Computed values

NiAl₂TiO₆ [R3, #146] by r2SCAN+U => net magnetization 0.00 μB per atom
CNS2F5 [P-1], (1-11) surface by r2SCAN+rVV10 => E_surf 0.10 J/m²
Sr₁₆Ti₁₆O₄₇S [Fmm2, #42] by DFT (r2SCAN) => net magnetization 0.00 μB per atom
Ba₂Sr₂Ga₂TiTeO₁₂ [R-3m, #166] by DFT (r2SCAN) => ε_elec from r2SCAN 4.52
KTa8B2Te8 [Cm] by DFT (r2SCAN) => shear modulus of elasticity 12 GPa, elastic modulus 30 GPa
CuIr2O6 [P321], (12-31) surface by DFT (r2SCAN) => E_surf 1.58 J/m²
HfZr₂P [P4₂/n, #86], (101) surface plane by DFT (r2SCAN) => work function 3.51 eV
Mn(SeO3)(SeO4) [P-3], start: r²SCAN by G0W0 from r2SCAN => QP gap Eg from r2SCAN-based G0W0 3.10 eV, smallest same-spin direct gap from G0W0 on top of r²SCAN 3.23 eV, energy separation between spin-up and spin-down conduction band edges from one-shot GW on r2SCAN 0.00 eV, valence band edge spin splitting (G0W0 on r2SCAN) 0.00 eV